Calculated properties

Task: estimate the PET-OMAD-S (machine-learned potential) result for TaNbSi (P3m1, trigonal).
Answer: lowest zone-centre optic mode frequency (negative when imaginary) 152.6 cm^-1

Task: estimate the PET-OMAD-S (machine-learned potential) result for CuPt-type InGaP2 (+2% biaxial strain parallel to (0001)).
Answer: lowest zone-centre optic mode frequency (negative when imaginary) 62.31 cm^-1

Q: What does revPBE give for CdZnS2 (P3m1, trigonal)?
A: The lowest zone-centre optic mode frequency (negative when imaginary) is 52.95 cm^-1.

Task: estimate the DFT (PBE) result for PbAl2HfO6 (P4/mmm, tetragonal).
Answer: lowest zone-centre optic mode frequency (negative when imaginary) -216.4 cm^-1

Task: estimate the CHGNet 0.3.0 (machine-learned potential) result for an isolated sheet of MoTe2 (isotropic in-plane strain of -0.5%).
Answer: lowest zone-centre optic mode frequency (negative when imaginary) 92.82 cm^-1

Task: estimate the PET-OMat-S (machine-learned potential) result for HgZnTe2 (P-4m2) (-4.5% uniaxial strain along [001]).
Answer: lowest zone-centre optic mode frequency (negative when imaginary) 30.50 cm^-1

Q: What does PET-OMat-S+D3(BJ) (machine-learned potential) give for In2SeS (P63mc)?
A: The lowest zone-centre optic mode frequency (negative when imaginary) is 18.57 cm^-1.

Q: What does PET-OMat-S (machine-learned potential) give for TiMoCoAl (F-43m, cubic)?
A: The lowest zone-centre optic mode frequency (negative when imaginary) is 108.0 cm^-1.